Computed values

At the DFT (PBEsol) level, NaAgTe (space group P4/nmm, no. 129) shows a CBM effective mass of 0.07 m₀. According to PW91, Al2AsP (space group P3m1, no. 156) (1/1 superlattice) (remark: doubtful) has a CBM effective mass of 0.33 m₀. At the r2SCAN+D4 level, Mg4SSeTe2 (space group P4mm) shows a CBM effective mass of 0.29 m₀. At the LDA+U level, Cu2ScGaO4 (space group P-6m2) (2 + 2 superlattice) shows a CBM effective mass of 0.55 m₀. According to DFT (PBEsol), InGa2AlAs2P2 (space group Pm, no. 6) (1/1 superlattice) has a CBM effective mass of 0.08 m₀. According to DFT (PBEsol), Ba2TiSnO6 (space group P4/mmm, no. 123) (remark: doubtful) has a CBM effective mass of 0.65 m₀. At the DFT (LDA) level, Sn2Ge2SSe3 (space group Pm, no. 6) (4/4 superlattice) shows a CBM effective mass of 0.23 m₀. According to DFT (LDA), KTlTeCl6 (space group F-43m, no. 216) (1/1 superlattice) has a CBM effective mass of 0.42 m₀.